DFT results

r2SCAN molecular dynamics run on H-passivated Si(111) (one H per top-layer Si) after substitution of I for H at 0.9 nm⁻², recoil ejection of I from the surface, single recoil event of 4.247 eV, outermost I knocked outward at 0° to the surface normal, 1 I-Si bond to the substrate, 1.15 nm² supercell at 0 K finished: ΔPE at 20.59 fs = 0.60 eV, ΔPE at 44.79 fs = 1.47 eV, ΔPE at 73.39 fs = 2.42 eV, ΔPE at 108.59 fs = 3.24 eV, ΔPE at 156.99 fs = 3.26 eV
r2SCAN molecular dynamics run on monolayer MoS2 with F substituting for S at 1.4 per nm², recoil ejection of F from the surface, 1.40 nm² slab at 0 K, F launched at 5.063 eV along the outward normal from 0.27 Å below the top atom, 3 bonds to substrate Mo, single run (remark: the fragment may still share charge with the slab where its flight was stopped) finished: ΔPE at 7.73 fs = 0.86 eV, ΔPE at 16.59 fs = 2.07 eV, ΔPE at 25.3 fs = 2.77 eV, ΔPE at 37.49 fs = 3.21 eV, ΔPE at 51.49 fs = 3.42 eV, ΔPE at 64.27 fs = 3.60 eV
r2SCAN molecular dynamics run on initially bare Cu(111), after adding 9.1 Cl per nm², one impact of a neutral 25 eV Ar atom, incident along the normal, aimed at a point 0.1 Å from the highest Cu atom, on a line that passes 1.83 Å from Cl 1.6 Å above the top and 1.97 Å from Cl 1.6 Å above the top, slab at 0 K, depths below the host's highest atom, negative above it (remark: one trajectory, not a mean) finished: ΔPE at 1.2 fs = -0.02 eV, ΔPE at 7.1 fs = 0.13 eV, ΔPE at 13.1 fs = 1.18 eV, ΔPE at 19.3 fs = 4.92 eV, ΔPE at 26.5 fs = 10.25 eV, ΔPE at 38.6 fs = 11.89 eV
r2SCAN molecular dynamics run on TiN(100) with each replaced N exchanged for 2 O, 5.6 per nm², starting from the bare surface, recoil ejection of Ti from the surface, kick along the outward normal to the Ti atom, which has 1 Ti-N and 4 Ti-O bonds to the surface and is outermost, 0.71 nm² cell at 0 K, one trajectory after a recoil of 14.67 eV finished: ΔPE at 7.14 fs = 1.44 eV, ΔPE at 14.86 fs = 3.84 eV, ΔPE at 22.29 fs = 5.80 eV, ΔPE at 33.24 fs = 8.34 eV, ΔPE at 46.69 fs = 9.26 eV, ΔPE at 59.98 fs = 10.34 eV